| crystal | case | theory | remark | lower bound on log10(r_uptake on Co(0001) / r_uptake on Si3N4) at 250 °C | lower bound on log10(r_uptake on Co(0001) / r_uptake on Si3N4) at 400 °C | lower bound on log10(r_uptake on Co(0001) / r_uptake on Si3N4) at 550 °C | upper limit of the common logarithm of the uptake rate on Co(0001) divided by that on Si3N4, 250 °C | upper limit of the common logarithm of the uptake rate on Co(0001) divided by that on Si3N4, 400 °C | upper limit of the common logarithm of the uptake rate on Co(0001) divided by that on Si3N4, 550 °C |
|---|---|---|---|---|---|---|---|---|---|
| pristine Co(0001) compared with an amorphous Si3N4 surface carrying 4.3 NH2 and 4.3 NH groups per nm² | initial uptake of MoF6 with no inhibitor, 10 Pa precursor partial pressure | transition-state theory on rev-vdW-DF2//r2SCAN+rVV10 (no better than guessing on published processes) | this method missed its lab check on sticking probabilities; first steps on ideal surfaces, not a film's selectivity; one patch of a glass that a learned potential made; the limits are for a further step that takes 1 s or no time; the slab has a lower form; this approach missed its lab check on selectivity; uptake on Co(0001) may be too high | -1.7 | -3.9 | -5.2 | 2.2 | 2.6 | 2.7 |